First-principles data

orthorhombic intermetallic Ta3Rh5 [Amm2, #38] by r²SCAN+SOC (remark: doubtful: the average over energy may be far from the value at the Fermi level itself, and can even change the other way) → average DOS within approximately ±0.2 eV of the Fermi level 0.774 states/eV per atom
cubic intermetallic ZrCu2Cd [Fm-3m, #225], in the ZrCu2Ga lattice by WC → average DOS within approximately ±0.2 eV of the Fermi level 0.331 states/eV per atom, average electron speed at the Fermi level 5.706 10⁵ m/s
tetragonal Ge2SiC [P-4m2, #115], uniaxial strain ε = +1.5% along [110] by PBEsol → average DOS within approximately ±0.2 eV of the Fermi level 0.066 states/eV per atom, ΔE vs. the undeformed cell 1.637 meV per atom, uniaxial normal stress (compression negative) 2.221 GPa
Mo4Ru3Al [P4/mmm] by AM05 → average DOS within approximately ±0.2 eV of the Fermi level 0.867 states/eV per atom
hexagonal InTi4SiC2 [P-6m2, #187] by r²SCAN → average DOS within approximately ±0.2 eV of the Fermi level 0.391 states/eV per atom
MnFe2Si3 [Cmmm] by PBEsol → average DOS within approximately ±0.2 eV of the Fermi level 0.593 states/eV per atom, spin polarisation in the vicinity of the Fermi level -47.84 %, shear modulus (VRH average) 108.7 GPa, Young's modulus E in the Hill approximation 273.7 GPa, max. atomic spin moment ms 1.512 μB, Hill-averaged Poisson ratio 0.259
Au2Pd [I4/mmm] by PBEsol → average DOS within approximately ±0.2 eV of the Fermi level 0.300 states/eV per atom, average electron speed at the Fermi level 9.187 10⁵ m/s, Drude plasma energy ħω_p averaged over directions 6.739 eV, basal-plane Drude plasma energy ħω_p 6.418 eV, ωp ∥ c 7.338 eV, ⟨ρλ⟩ (orientational average) 10.74 10⁻¹⁶ Ω m²
trigonal Ti3Ta3CN2 [P3m1, #156] by r²SCAN+SOC → average DOS within approximately ±0.2 eV of the Fermi level 0.454 states/eV per atom
tetragonal intermetallic CaAgIn [I4/mmm, #139] by r²SCAN → average DOS within approximately ±0.2 eV of the Fermi level 0.371 states/eV per atom, Drude plasma energy ħω_p averaged over directions 4.493 eV, basal-plane Drude plasma energy ħω_p 5.356 eV, ωp ∥ c 1.787 eV, ⟨ρλ⟩ (orientational average) 18.66 10⁻¹⁶ Ω m², ρλ figure of merit for basal-plane transport 13.05 10⁻¹⁶ Ω m²
CsCl-type FeSi by MS-PBEl (remark: doubtful) → average DOS within approximately ±0.2 eV of the Fermi level 0.120 states/eV per atom
B4N2PAs [R3m], -0.5% uniaxial strain along [0001] by TM → average DOS within approximately ±0.2 eV of the Fermi level 0.031 states/eV per atom
orthorhombic HfNb2C2 (hafnium niobium carbide) [Immm, #71] by HISS+SOC → average DOS within approximately ±0.2 eV of the Fermi level 0.222 states/eV per atom
Ta4Cr [I4/m] by LDA → average DOS within approximately ±0.2 eV of the Fermi level 1.137 states/eV per atom
trigonal AlGa2P2As [P-3m1, #164], in the In2AlP2As lattice by PBEsol → average DOS within approximately ±0.2 eV of the Fermi level 0.498 states/eV per atom, Drude plasma energy ħω_p averaged over directions 5.813 eV, basal-plane Drude plasma energy ħω_p 5.763 eV, ωp ∥ c 5.912 eV, ⟨ρλ⟩ (orientational average) 11.70 10⁻¹⁶ Ω m², ρλ figure of merit for basal-plane transport 11.85 10⁻¹⁶ Ω m²
tetragonal intermetallic TiTaCoAl5 [P4/mmm, #123] by r²SCAN+SOC (remark: not the ground state) → average DOS within approximately ±0.2 eV of the Fermi level 0.502 states/eV per atom, max. atomic spin moment ms 2.077 μB, maximum absolute site-resolved orbital moment m_orb 0.115 μB
monoclinic intermetallic Nb5Ga [P2/m, #10], uniaxial strain ε = -0.75% along [100] by r²SCAN+D3(BJ) → average DOS within approximately ±0.2 eV of the Fermi level 0.838 states/eV per atom